Computed values

the MoSSe/MoSSe bilayer (AbA BcB, bottom layer S-Mo-Se, top layer Se-Mo-S, both read upward) (at 2 GPa vertical pressure, sites listed from the bottom up, capitals for anions) was studied in HSE06 on r²SCAN+rVV10 geometries (remark: not checked against measurements), where its energy difference between the two topmost valence bands at K equals 70 meV and its electrostatic potential offset Δφ of the upper layer relative to the lower (averaged over atomic positions) equals -54.6 mV.